[r2SCAN meta-GGA] low-density amorphous InGaZnO4 (5.53 g/cm³), 10 O atoms (those within 4 Å of the defect) at an O vacancy holding one H (charge -1; as H on metal; the missing O was bonded to 1 In and 2 Ga; nearest metals Ga at 1.6 Å, In at 2.3 Å, Ga at 2.6 Å, Zn at 3.5 Å and Ga at 3.5 Å) (remark: not checked against measurements; a learned potential made the glass; metals trap two of the electrons, and in HSE06 such forms are almost never as stable as charge +1; includes a lasting rearrangement of the glass; without the cell's charged background, about 0.2 eV higher per unit of positive charge): mean initial-state O 1s binding-energy shift (relative to the same atoms without the defect) = -0.03 eV
[r2SCAN meta-GGA] amorphous In-Ga-Zn-O (In:Ga:Zn = 2:1:1), 18 non-hydroxyl O atoms (those within 4 Å of the defect) at an O vacancy holding two H (charge +2; as one H on metal and a hydroxyl; the missing O was bonded to 2 Ga and 1 Zn; nearest metals Ga at 1.8 Å, Ga at 1.9 Å, Zn at 2.1 Å, Ga at 2.5 Å and Ga at 3.7 Å) (remark: not checked against measurements; a learned potential made the glass; without the cell's charged background, about 0.2 eV higher per unit of positive charge): mean initial-state O 1s binding-energy shift (relative to the same atoms without the defect) = 0.17 eV
[r2SCAN meta-GGA] amorphous In-Ga-Zn-O (In:Ga:Zn = 1:3:6), 12 non-hydroxyl O atoms (those within 4 Å of the defect) at interstitial H (charge +1; as a hydroxyl; nearest metals Ga at 2.3 Å, Zn at 2.5 Å, In at 2.6 Å, In at 2.9 Å and Ga at 2.9 Å) (remark: not checked against measurements; a learned potential made the glass; without the cell's charged background, about 0.2 eV higher per unit of positive charge): mean initial-state O 1s binding-energy shift (relative to the same atoms without the defect) = 0.08 eV
[r2SCAN meta-GGA] amorphous gallium-zinc oxide (5:1 Ga:Zn), 12 O atoms (those within 4 Å of the defect) at an O vacancy (charge 0; the missing O was bonded to 2 Ga and 1 Zn; nearest metals Ga at 1.6 Å, Ga at 1.8 Å, Zn at 2.5 Å, Ga at 3.0 Å and Ga at 3.3 Å) (remark: not checked against measurements; a learned potential made the glass): mean initial-state O 1s binding-energy shift (relative to the same atoms without the defect) = -0.05 eV